DFT results

According to r2SCAN+rVV10, the reaction Cl* + H* → HCl(g) (recombinative desorption) at two top atoms that face each other across a trough (In-Cl and As-H) on otherwise clean (110)-oriented InAs surface (1.57 nm² surface cell) has a Cl-H distance at the transition state (a bond that the reaction forms) of 1.49 Å, a As-H distance at the transition state (a bond that the reaction breaks) of 1.91 Å, a In-Cl distance at the transition state (a bond that the reaction breaks) of 2.76 Å and a lower bound on the transition state's imaginary frequency of 97 cm-1.